Simulation summary

Task: estimate the HSE06 + Boltzmann transport with a constant relaxation time result for β-brass (CuZn) (geometry optimized at the r²SCAN level) (remark: the same calculation in r2SCAN missed its lab check on Hall coefficients for a constant mean free path).
Answer: ordinary Hall effect (OHE) coefficient at 295 K (weak field, negative for electrons) 0.075 ×10⁻¹⁰ m³/C

Q: What does r2SCAN+rVV10 give for coherently strained Ni on Mo(110)?
A: The lower principal misfit strain (positive if stretched) (against its own fcc (111)) is 4.7 %, the higher principal misfit strain (positive if stretched) (against its own fcc (111)) is 28.3 % and the epitaxial strain relative to bcc (110) at the same volume per atom (positive = tensile) is 14.3 %.

Task: estimate the hybrid DFT (HSE06) result for a nitrogen-on-silicon antisite (N(Si)) in beta-Si3N4 (charge 0, spin 1/2, about C1 symmetry, nucleus: Si with 4 N at 1.71 to 1.83 Å, 3.0 Å from the atom with the most spin) (remark: the isotropic part lacks core polarization).
Answer: ²⁹Si Fermi contact term -12.1 MHz and anisotropic part b of the silicon-29 hyperfine interaction (where A∥ = a + 2b) -1.55 MHz

Q: What does HSE06 (relaxed in HSE06) give for oxygen vacancy in amorphous indium–gallium–zinc oxide (In:Ga:Zn atomic ratio 3:1:1) (simulation cell of 168 atoms, sample ID 3, Fermi level at the conduction band bottom, energies vs. ½O2) (remark: a learned potential made the glass; not checked against measurements)?
A: The lowest defect formation energy over all sites, charge state +2 is 1.80 eV and the lowest defect formation energy over all sites, charge state 0 is 2.18 eV.

Task: estimate the r2SCAN with spin–orbit coupling result for ZrNi4Zn (F-43m, cubic) (geometry optimized at the r²SCAN level).
Answer: ρ₀λ product (constant mean free path approximation) 16.9 ×10⁻¹⁶ Ω m²

Task: estimate the LAK ΔSCF on r2SCAN geometries result for the nearest metal to an H on metal at an O vacancy holding one H (charge -1; with two electrons trapped on metals) in amorphous InGaZnO_x (In/Ga/Zn molar ratio 3/2/1) (remark: not checked against measurements; a learned potential made the glass; most sites may ionize in a larger cell; some sites include a lasting rearrangement of the glass; most sites are probably less stable than at charge +1).
Answer: 1σ of the In 3d CLS (N = 4 sites with In as that atom) 0.38 eV

Q: What does r2SCAN on r2SCAN+rVV10 geometries give for a C atom (bonded to 3 H and C) of intact adsorbed BuOH on bare Mo(110) (coverage 0.89 per nm²)?
A: The initial-state Bader charge of C (no core hole) is 0.04 e.

Task: estimate the r2SCAN+rVV10 result for the (110)-oriented surface of P21/c monoclinic ZrO2 (with water at a chemical potential of -1.0 eV from a free molecule's energy at 0 K, lowest termination found) (remark: not checked against measurements).
Answer: water coverage 7.8 H2O per nm²

Q: What does ωB97M-V//ωB97X-D3(BJ) give for gaseous SnMe3Et (name: ethyltrimethyltin) (remark: not checked against measurements)?
A: The ionization energy without geometry relaxation is 9.16 eV and the adiabatic IE is 8.13 eV.

Task: estimate the HSE06 on r2SCAN+rVV10 geometries result for layered hexagonal phase of ZnO with a cadmium cation fraction of 33.3%, constrained to stay flat (fully relaxed, single Zn32Cd16O48 SQS) (remark: not checked against measurements).
Answer: VBO vs. wurtzite phase, anion-site alignment -0.04 eV and E_CBM − E_CBM(wurtzite), aligned at the anions 0.03 eV

Q: What does HSE06+D3(BJ)//r2SCAN+rVV10 give for a cluster of 6 Mo atoms on the bare (010) surface of α-MoO3 (prior to any reaction with the substrate) (remark: the same calculation in r2SCAN+rVV10 missed its lab check; an atom lies within the surface; a larger cell may hold a lower, longer shape; the program warned about an electronic state; the flat form isn't level)?
A: The energy of the heaped or upright form less the flat-lying form is -1.64 eV.

Q: What does HSE06 on r2SCAN geometries give for an In atom (bonded to 6 O; 3.93 Å from the defect) at interstitial H (charge -1; as H on metal; nearest metals Ga at 1.6 Å, Zn at 1.8 Å, Zn at 2.9 Å, Zn at 3.2 Å and Zn at 3.3 Å) in amorphous InGaZnO4 (remark: such values missed their lab check, which had only other elements; a learned potential made the glass; the structure isn't a minimum in HSE06; usually not the lowest form at this charge)?
A: The ¹¹⁵In quadrupole coupling C_Q (eQV_zz/h) is 125 MHz.